{"formula": "monoclinic hafnia", "sg": "No. 14", "case": "Ti_{Hf} center, charge -2, spin 1, about C1 symmetry, nucleus: Hf with 7 O at 2.04 to 2.28 Å, 3.38 Å from the atom with the most spin", "xc": "PBEsol on HSE06 geometries", "remark": "hardly checked against measurements for such a metal; the isotropic part lacks core polarization", "A_iso(¹⁷⁷Hf) [MHz]": 3.60, "¹⁷⁷Hf anisotropic hyperfine parameter b (A∥ = a + 2b) [MHz]": -0.27}